First-principles data

TaNbCN (space group P3m1)
functional: RPBE
remark: doubtful: it includes the strain energy of another functional's geometry
heat of formation: -0.74 eV per atom

Ti₆VSiC₄ (space group P-6m2)
functional: DFT-PBEsol
heat of formation: -0.73 eV per atom

Ni₇Al₂Ga₂ (space group P-6m2)
functional: vdW-DF
remark: doubtful: it includes the strain energy of another functional's geometry
heat of formation: -0.32 eV per atom

CoPt₂Ni (space group Cm)
functional: DFT-PBE
remark: doubtful: it includes the strain energy of another functional's geometry
heat of formation: -0.06 eV per atom

InGa3P3As (space group Cm)
functional: DFT (r2SCAN)
remark: doubtful: it includes the strain energy of another functional's geometry
heat of formation: -0.44 eV per atom

BaCaHf₂O₆ (space group I4mm)
functional: PW91
remark: doubtful: it includes the strain energy of another functional's geometry
heat of formation: -3.32 eV per atom

ZrSnS4 (space group C2/m)
functional: PBE+D3(BJ)
heat of formation: -1.05 eV per atom

LuPtCd₂ (space group P4/mmm)
functional: vdW-DF-cx
remark: doubtful: it includes the strain energy of another functional's geometry
heat of formation: -0.51 eV per atom